Calculated properties

- BaMo3Se3 (P63/m), (0001) surface, 11.2 Å film: r2SCAN density of states N(E) averaged over approximately EF ± 0.2 eV 0.507 states/eV per atom
- In3Te (P4/mmm), (110) surface, 5.6 Å film: r2SCAN density of states N(E) averaged over approximately EF ± 0.2 eV 0.482 states/eV per atom
- (010) PrIrGe surface (Pnma), film thickness 4.4 Å: GAM density of states N(E) averaged over approximately EF ± 0.2 eV 2.570 states/eV per atom, spin polarization around the Fermi energy 84.92 %, largest local magnetic moment (spin contribution) 2.378 Bohr magnetons
- MgY2Au, (110) thin film, film thickness ~8 Å: PBEsol density of states N(E) averaged over approximately EF ± 0.2 eV 1.086 states/eV per atom